ZnNi₂Si (space group Fm3̄m, No. 225) by r2SCAN → plasma frequency ωp 7.39 eV, Fermi-surface rms average of vF 7.57 ×10⁵ m/s, figure of merit ρ0λ 6.90 ×10⁻¹⁶ Ω m²
Pd5Ag (space group Cmmm) by r2SCAN → plasma frequency ωp 5.29 eV, Fermi-surface rms average of vF 3.67 ×10⁵ m/s, figure of merit ρ0λ 8.37 ×10⁻¹⁶ Ω m², plasma frequency along the direction where it is lowest 5.06 eV, plasma frequency along the direction where it is highest 5.49 eV, ρλ product along the best axis 7.57 ×10⁻¹⁶ Ω m²
Ni₃Sc₂P₄ (space group P4̄m2, No. 115) by r2SCAN → plasma frequency ωp 3.55 eV, Fermi-surface rms average of vF 4.64 ×10⁵ m/s, figure of merit ρ0λ 18.8 ×10⁻¹⁶ Ω m², plasma frequency along the direction where it is lowest 3.22 eV, plasma frequency along the direction where it is highest 3.70 eV, ρλ product along the best axis 17.7 ×10⁻¹⁶ Ω m²
NiZrHf (space group Fddd, No. 70) by r2SCAN → plasma frequency ωp 2.56 eV, Fermi-surface rms average of vF 2.13 ×10⁵ m/s, figure of merit ρ0λ 17.4 ×10⁻¹⁶ Ω m², plasma frequency along the direction where it is lowest 2.42 eV, plasma frequency along the direction where it is highest 2.71 eV, ρλ product along the best axis 15.2 ×10⁻¹⁶ Ω m²
Cu₂DyGe₂ (space group I4/mmm, No. 139) by r2SCAN → plasma frequency ωp 4.78 eV, Fermi-surface rms average of vF 8.07 ×10⁵ m/s, figure of merit ρ0λ 18.2 ×10⁻¹⁶ Ω m², plasma frequency along the direction where it is lowest 4.44 eV, plasma frequency along the direction where it is highest 4.94 eV, ρλ product along the best axis 17.7 ×10⁻¹⁶ Ω m²
Ga₄Pd₃Ca₂ (space group Fmmm, No. 69) by r2SCAN → plasma frequency ωp 4.53 eV, Fermi-surface rms average of vF 6.02 ×10⁵ m/s, figure of merit ρ0λ 15.3 ×10⁻¹⁶ Ω m², plasma frequency along the direction where it is lowest 3.23 eV, plasma frequency along the direction where it is highest 5.84 eV, ρλ product along the best axis 10.2 ×10⁻¹⁶ Ω m²
InAu₃Mg (space group P2₁/m, No. 11) by r2SCAN → plasma frequency ωp 6.01 eV, Fermi-surface rms average of vF 9.56 ×10⁵ m/s, figure of merit ρ0λ 13.8 ×10⁻¹⁶ Ω m², plasma frequency along the direction where it is lowest 4.71 eV, plasma frequency along the direction where it is highest 6.72 eV, ρλ product along the best axis 11.8 ×10⁻¹⁶ Ω m²
Zn₂AgLa₈ (space group C2/m, No. 12) by r2SCAN → plasma frequency ωp 2.37 eV, Fermi-surface rms average of vF 2.85 ×10⁵ m/s, figure of merit ρ0λ 26.5 ×10⁻¹⁶ Ω m², plasma frequency along the direction where it is lowest 2.12 eV, plasma frequency along the direction where it is highest 2.58 eV, ρλ product along the best axis 22.6 ×10⁻¹⁶ Ω m²